Simulation summary

At the transition-state theory with Eckart tunneling on ωB97M-V//ωB97X-D3(BJ) level, the gas-phase reaction MoCl5 + SiH3OH → Mo(OSiH3)Cl4 + HCl (second reactant: a molecular model of a lone silanol, in its smallest model; surface modeled: silica) (remark: not checked against measurements) shows a log₁₀ reaction probability per collision (100 °C, high-pressure limit) of -6.9, a log₁₀ reaction probability per collision (200 °C, high-pressure limit) of -6.7, a log₁₀ reaction probability per collision (300 °C, high-pressure limit) of -6.5 and a log₁₀ reaction probability per collision (400 °C, high-pressure limit) of -6.4. At the r2SCAN level, the point defect $\mathrm{Pt_{Ti}}$ in Ti$_{2}$AlN [P6$_{3}$/mmc] (remark: not checked against measurements) shows a defect formation energy of dissolved Pt, chemical potentials fixed by bulk Pt and bulk Ti of 1.88 eV. According to harmonic transition-state theory on r2SCAN+rVV10//rev-vdW-DF2, the reaction Hf(N(CH3)2)2* + H* → Hf(N(CH3)2)* + HN(CH3)2* on Hf/N-terminated HfN(100) (remark: the same calculation in rev-vdW-DF2 missed its lab check on barriers; the saddle is only one stage's, and another may be higher; a much lower path may exist; DFT didn't follow the whole path) has a 200 °C forward rate constant per site at unit coverages, log10(k/s⁻¹) of -16.5, a 300 °C forward rate constant per site at unit coverages, log10(k/s⁻¹) of -11.2, a 400 °C forward rate constant per site at unit coverages, log10(k/s⁻¹) of -7.6 and a common logarithm of the rate constant of the back reaction in s⁻¹ per site, at 300 °C and unit coverages of 6.9. According to DD-r2SCAN, Pb on Zn's site in zinc-blende ZnS [F-43m] (in its lowest form at each charge) (remark: not checked against measurements) has a relaxation volume (charge state +2, electron reservoir at the VBM) of 22.2 Å^3, a charge-state +2 relaxation volume, Fermi level pinned to the conduction band edge of 42.0 Å^3, a ∂E^f/∂ε$_{biax}$, (001) plane, tensile ε > 0, q = +2, E$_{F}$ = VBM of -89 meV/% and a slope of defect formation energy vs. tensile strain, uniaxial stress along [110], charge +2, Fermi level at the valence band edge of -45 meV/%. According to DD-PBE0 on HSE06 geometries, Fe on Ga's site next to In on Ga's site in wurtzite GaN [P63mc] (charge 0, spin 5/2, about Cs symmetry, nucleus: Ga with 4 N at 1.93 to 1.96 Å, 3.22 Å from the atom with the most spin, mean of 2 alike) has a ⁶⁹Ga quadrupolar coupling constant C$_{Q}$ of -4.01 MHz and a local spin population from Voronoi analysis of 0.011 electrons. At the r2SCAN+rVV10 level, P21/c ZrO$_{2}$ with 12.5% of the cations replaced by Ga, charge-balanced by O vacancies at 3.12% site concentration (clamped to the polar phase's (111) plane at +2% biaxial strain, in its own lowest orientation, one quasi-random Zr28Ga4O62 cell) (remark: not checked against measurements; the polar phase is strongly distorted) shows a relative energy (polar Pca2_1 film = 0) of 11.2 meV per formula unit. According to harmonic transition-state theory on RPBE//rev-vdW-DF2, the reaction Ru(Me-amd)2(CO)2* + O* → Ru(Me-amd)(CO)2* + CH3NC(CH3)(O)NCH3* on Ru(0001) precovered with 7.5 O per nm² (1.59 nm² cell, Me-amd: N,N'-dimethylacetamidinate) (remark: the barrier may be far too high, as the path may not begin at the reactant's lowest pose; the barrier may be too low, as DFT didn't follow the whole path; a lower path may have been missed; only an estimate, as no saddle converged; may be too fast, as any rise to the separated fragments isn't counted) has a 200 °C forward rate constant per site at unit coverages, log10(k/s⁻¹) of -15.2, a 300 °C forward rate constant per site at unit coverages, log10(k/s⁻¹) of -9.6 and a 400 °C forward rate constant per site at unit coverages, log10(k/s⁻¹) of -5.6. According to HSE06, a Si dangling-bond site (neighbours: two C, one O) near the SiO$_{2}$-on-3C-SiC(001) interface (0.8 Å into the 3C-SiC from interface 1, total charge 0, reaction: Si• + H2O → Si-OH + H) (remark: one path at one site in one model; the bonds that change differ from those named; the products have a lower arrangement; not checked against measurements) has an E$_{FS}$ relative to neutral DB + H$_{2}$O(g) of 1.66 eV.